Calculated properties

Crystal	Symmetry	Case	Functional	Remark	Result
LaSi2 (lanthanum disilicide)	I4_1/amd, No. 141	using the YSi2 cell parameters	PBEsol	-	density of states within about 0.2 eV of the Fermi energy 0.429 states/eV per atom
Cd6Si2N	Fm-3m	-	LAK	-	density of states within about 0.2 eV of the Fermi energy 0.318 states/eV per atom
Nb3Pd2	I4/mmm	+3% biaxial strain in the (001) plane	optB88-vdW	-	density of states within about 0.2 eV of the Fermi energy 0.905 states/eV per atom
TiW	Amm2	-	HSEsol	-	density of states within about 0.2 eV of the Fermi energy 0.697 states/eV per atom
ordered Ti0.2Zr0.8	I4/m, No. 87	-	rev-vdW-DF2	-	density of states within about 0.2 eV of the Fermi energy 1.534 states/eV per atom
LaIrIn3	I4mm	-	N12	-	density of states within about 0.2 eV of the Fermi energy 0.596 states/eV per atom
ZnIr2Zr	P4/mmm, No. 123	-1.5% equibiaxial strain in (110)	PBEsol	-	density of states within about 0.2 eV of the Fermi energy 0.216 states/eV per atom; mean Fermi velocity ⟨v_F⟩ 5.674 10⁵ m/s; E(ε) − E(0) 9.349 meV per atom; average in-plane normal stress (+ tensile, − compressive) -6.519 GPa
Hf2S (dihafnium sulfide)	P6_3/mmc, No. 194	-	HSE06	doubtful	density of states within about 0.2 eV of the Fermi energy 0.334 states/eV per atom
NiLiP	P4/nmm, No. 129	-	revTPSS	doubtful: the cell isn't fully relaxed	density of states within about 0.2 eV of the Fermi energy 0.698 states/eV per atom
Nb4B2SnTe	P-6m2	-1.2% uniaxial strain along [11-20]	HSE06	-	density of states within about 0.2 eV of the Fermi energy 0.317 states/eV per atom; E(ε) − E(0) 1.487 meV per atom; longitudinal stress in uniaxial tension (+) or compression (−) -2.659 GPa
Al7Ru	Cmmm, No. 65	-	r2SCAN+D3(BJ)+SOC	-	density of states within about 0.2 eV of the Fermi energy 0.448 states/eV per atom
Ag6Zn	C2/m	-	LDA	-	density of states within about 0.2 eV of the Fermi energy 0.279 states/eV per atom
Al3Ni2	P6_3/mmc, No. 194	-	HSE06	-	density of states within about 0.2 eV of the Fermi energy 0.328 states/eV per atom
Hg2B	P-3m1, No. 164	-	HSE06	-	density of states within about 0.2 eV of the Fermi energy 0.290 states/eV per atom
Cd3AuBa	I4mm, No. 107	-	r2SCAN+SOC	-	density of states within about 0.2 eV of the Fermi energy 0.581 states/eV per atom
PtRuHfSc	F-43m, No. 216	using the ScHfRuCo cell parameters	HISS+SOC	-	density of states within about 0.2 eV of the Fermi energy 0.547 states/eV per atom; mean Fermi velocity ⟨v_F⟩ 5.247 10⁵ m/s